DFT (PBEsol) gives randomly distributed substitutional Ta on Sc sites in cubic Al3Sc [#221] (c = 5.8/100 per lattice site, or 23% relative to Sc sites only) a shortest distance from Ta to the nearest Ta of 4.04 Å, a shortest distance from Ta to the nearest Sc of 3.97 Å, a shortest distance from Ta to the nearest Al of 2.78 Å, a shortest distance from Sc to the nearest Sc of 4.00 Å, a shortest distance from Sc to the nearest Al of 2.84 Å and a shortest distance from Al to the nearest Al of 2.77 Å.